{"formula": "Mo2 W1(010) surface", "sg": "#65", "case": "6.6 Å slab", "xc": "DFT (PBEsol)", "DOS within ~0.2 eV of EF [states/eV per atom]": 0.818}
{"formula": "ordered AlP₀.₆Sb₀.₄(112̄0) surface", "sg": "#160", "case": "8.2 Å slab", "xc": "DFT (PBE)", "surface formation energy [J/m^2]": 0.6}
{"formula": "C7 Nb4 P1 Ta4", "sg": "#44", "xc": "DFT (PBE)", "mass density [g/cm3]": 10.30, "mean nearest-neighbour distance [angstrom]": 2.271, "unit cell dimension a [angstrom]": 5.863, "cell length b [angstrom]": 6.203, "lattice constant c [angstrom]": 10.73, "average bond length from P to its 6 closest atoms [angstrom]": 2.427}
{"formula": "Ag4 Bi4 S1 Se7", "sg": "#160", "case": "neutral selenium-on-bismuth antisite defect (next to 1 S and 5 Se), 32-atom cell, μi = μi(pure element)", "xc": "PBEsol+D3", "remark": "doubtful: it includes the strain energy of another functional's geometry", "ΔEf [eV]": 1.6}